Computed values

formula; symmetry; case; lab value; theory; remark; result
InBi (indium monobismuthide); P-6m2; under uniaxial strain of +2% in the [0001] direction, other dimensions fixed; -; r2SCAN; -; mean magnitude of the group velocity on the Fermi surface 9.802 10⁵ m/s
L12 Pt3Ag; -; +1% strain applied along the [110] axis; -; HSEsol; -; mean magnitude of the group velocity on the Fermi surface 6.680 10⁵ m/s
AgInS2; P3m1; -; -; WC; doubtful; mean magnitude of the group velocity on the Fermi surface 2.629 10⁵ m/s
MnPd; P4/mmm; -; MnPd (CuAuI type, P4/mmm): ordered moment = 4.4 μB (for Mn, 298 K, neutron diffraction); PBEsol; not the ground state; "mean magnitude of the group velocity on the Fermi surface 5.487 10⁵ m/s; DOS spin polarization near EF -39.51 %; maximum local spin moment 3.733 μB"